DFT results

compound	system	theory	remark	distance from F to the nearest surface W atom [Å]	maximum F–W bond distance to the substrate [Å]	height relative to the topmost heavy atom of the surface before adsorption [Å]
bare W(110)	F atom (bonded to 2 W of the surface) of reacted ClF3 (split into Cl (on W) and 3 × F (on W)), coverage 0.88 per nm²	r²SCAN+rVV10	other products may be lower	2.11	2.12	1.6